ordered Sn0.5Si0.5O2 [P321]
functional: vdW-DF
remark: doubtful: it includes the strain energy of another functional's geometry
heat of formation: -1.9 eV per atom

La3Pb4 [Immm]
functional: HSE
heat of formation: -0.6 eV per atom
expt.: La3Pb4 (phase not stated): formation enthalpy -448.1 kJ/mol, or -0.6635 eV/atom (direct isoperibol calorimetry)

BeSiSb2 [Amm2]
functional: HSE
remark: doubtful: the cell isn't fully relaxed
heat of formation: 0.1 eV per atom

CdPb2S3 [Amm2]
functional: mBEEF
remark: doubtful: it includes the strain energy of another functional's geometry
heat of formation: -0.5 eV per atom

Zn6SSe2Te3 [Aem2]
functional: MS1
remark: doubtful: it includes the strain energy of another functional's geometry
heat of formation: -0.5 eV per atom

LiCaSeF [P4/nmm]
functional: r²SCAN
heat of formation: -2.7 eV per atom

CdPd2Sc [Fm-3m]
functional: HSE
heat of formation: -0.9 eV per atom

Hg4CdSTe4 [Imm2]
functional: GGA-PBEsol
heat of formation: -0.2 eV per atom

Hf3Cr2C2N3 [R3m]
functional: HSE
remark: doubtful: it includes the strain energy of another functional's geometry
heat of formation: -0.9 eV per atom

Zr4RuN4 [I4/m]
functional: PET-OMAD-S (machine-learned potential)
heat of formation: -1.5 eV per atom

Au3Co [Pm-3m]
functional: PET-OMat-S (machine-learned potential)
remark: not the ground state
heat of formation: 0.2 eV per atom

Ga5P2As2Sb [R3m]
functional: rSCAN
remark: doubtful: it includes the strain energy of another functional's geometry
heat of formation: -0.4 eV per atom

Ca3SiO [Pnma]
functional: MACE-MPA-0 (machine-learned potential)
heat of formation: -1.5 eV per atom

Al5In2As6P [R3m]
functional: MACE-MPA-0 (machine-learned potential)
heat of formation: -0.4 eV per atom

PbGe2SeTe2 [Immm]
functional: PET-OMat-S (machine-learned potential)
heat of formation: -0.2 eV per atom

K2Au2HfTe4 [C222]
functional: HSE
heat of formation: -0.8 eV per atom